DFT-PBEsol run on wurtzite Al0.83Sc0.17N with In on 16.7% of the cation sites, stress-free, one quasi-random Al32Sc8In8N48 cell, uniform polarization reversal through the layered hexagonal structure (remark: the same calculation in r2SCAN+rVV10 missed its lab check; real films switch at far lower fields) finished: intrinsic coercive field from the path's steepest slope (forward) = 22.2 MV/cm, intrinsic coercive field from the path's steepest slope (backward) = 22.6 MV/cm
DFT-r2SCAN run on wurtzite GaN with Zn on 16.7% of the cation sites and Zr on 16.7% of the cation sites, stress-free, one quasi-random Ga32Zn8Zr8N48 cell, uniform polarization reversal through the layered hexagonal structure (remark: the same calculation in r2SCAN+rVV10 missed its lab check; real films switch at far lower fields) finished: intrinsic coercive field from the path's steepest slope (forward) = 24.1 MV/cm, intrinsic coercive field from the path's steepest slope (backward) = 24.6 MV/cm
DFT-PBEsol run on wurtzite GaN containing 8.33 at.% boron relative to total cations, (0001) film at -3% biaxial strain, one quasi-random Ga44B4N48 cell, uniform polarization reversal through the layered hexagonal structure (remark: the same calculation in r2SCAN+rVV10 missed its lab check; real films switch at far lower fields) finished: intrinsic coercive field from the path's steepest slope (forward) = 56.3 MV/cm, intrinsic coercive field from the path's steepest slope (backward) = 57.2 MV/cm
DFT (LDA) run on polar orthorhombic HfO2 (space group 29) with cation-site Nd at 6.25% and compensating O vacancies on 1.56% of the O sublattice, stress-free, one quasi-random Hf30Nd2O63 cell, uniform polarization reversal with oxygen crossing the cation planes, through Pbcm (remark: the same calculation in r2SCAN+rVV10 missed its lab check; real films switch at far lower fields) finished: intrinsic coercive field from the path's steepest slope (forward) = 19.0 MV/cm, intrinsic coercive field from the path's steepest slope (backward) = 18.5 MV/cm
r2SCAN+rVV10 run on polar orthorhombic HfO2 (space group 29) with cation-site Ba at 3.12% and compensating O vacancies on 1.56% of the O sublattice, (111) film at 0% biaxial strain, one quasi-random Hf31BaO63 cell, uniform polarization reversal with the polar and spacer layers swapping roles (remark: this method missed its lab check; another path to the same state is lower; real films switch at far lower fields) finished: intrinsic coercive field from the path's steepest slope (forward) = 15.2 MV/cm, intrinsic coercive field from the path's steepest slope (backward) = 11.4 MV/cm
DFT-r2SCAN run on wurtzite GaN with Mg on 4.17% of the cation sites and Hf on 4.17% of the cation sites, stress-free, one quasi-random Ga44Mg2Hf2N48 cell, uniform polarization reversal through the layered hexagonal structure (remark: the same calculation in r2SCAN+rVV10 missed its lab check; real films switch at far lower fields) finished: intrinsic coercive field from the path's steepest slope (forward) = 35.6 MV/cm, intrinsic coercive field from the path's steepest slope (backward) = 34.8 MV/cm
DFT (LDA) run on cation–anion codoped Pca2₁ HfO2 (Ta on 3.12% of cation sites, N on 1.56% of anion sites), stress-free, one quasi-random Hf31TaO63N cell, uniform polarization reversal with oxygen crossing the cation planes, through Pbcm (remark: the same calculation in r2SCAN+rVV10 missed its lab check; real films switch at far lower fields) finished: intrinsic coercive field from the path's steepest slope (forward) = 20.3 MV/cm, intrinsic coercive field from the path's steepest slope (backward) = 21.3 MV/cm
DFT (LDA) run on polar o-HfO2 co-doped on the cation sublattice with Sc (12.5%) and Ta (12.5%), stress-free, one quasi-random Hf24Sc4Ta4O64 cell, uniform polarization reversal with the polar and spacer layers swapping roles (remark: the same calculation in r2SCAN+rVV10 missed its lab check; real films switch at far lower fields) finished: intrinsic coercive field from the path's steepest slope (forward) = 19.2 MV/cm, intrinsic coercive field from the path's steepest slope (backward) = 18.4 MV/cm
r2SCAN+rVV10 run on polar orthorhombic (Pca21) ZrO2 with Ba on 3.12% of the cation sites and compensating vacancies on 1.56% of the O sites, (001) film at -1% biaxial strain, one quasi-random Zr31BaO63 cell, uniform polarization reversal with oxygen crossing the cation planes, through Pbcm (remark: this method missed its lab check; real films switch at far lower fields) finished: intrinsic coercive field from the path's steepest slope (forward) = 16.1 MV/cm, intrinsic coercive field from the path's steepest slope (backward) = 14.7 MV/cm
DFT-PBEsol run on polar orthorhombic (Pca21) HfO2 with Si on 12.5% of the cation sites, with the dopants filling adjacent cation planes in turn, normal to the polar phase's a axis, stress-free, Hf28Si4O64 cell, uniform polarization reversal with the polar and spacer layers swapping roles (remark: the same calculation in r2SCAN+rVV10 missed its lab check; real films switch at far lower fields) finished: intrinsic coercive field from the path's steepest slope (forward) = 19.9 MV/cm, intrinsic coercive field from the path's steepest slope (backward) = 14.5 MV/cm
DFT-r2SCAN run on polar Pca2₁ phase of HfO2 with 6.25 cat.% Ce, (111) film at +1% biaxial strain, one quasi-random Hf30Ce2O64 cell, uniform polarization reversal with oxygen crossing the cation planes, through Pbcm (remark: the same calculation in r2SCAN+rVV10 missed its lab check; real films switch at far lower fields) finished: intrinsic coercive field from the path's steepest slope (forward) = 18.0 MV/cm, intrinsic coercive field from the path's steepest slope (backward) = 18.1 MV/cm
DFT-r2SCAN run on polar orthorhombic (Pca21) HfO2, (101) film at -1% biaxial strain, uniform polarization reversal through the tetragonal structure (remark: the same calculation in r2SCAN+rVV10 missed its lab check; real films switch at far lower fields) finished: intrinsic coercive field from the path's steepest slope (forward) = 18.7 MV/cm, intrinsic coercive field from the path's steepest slope (backward) = 18.4 MV/cm